Calculated properties

Within PBEsol, Zr$_{2}$CN (space group R$\bar{3}$m) is found to have a volume of 12.3 Å³/atom.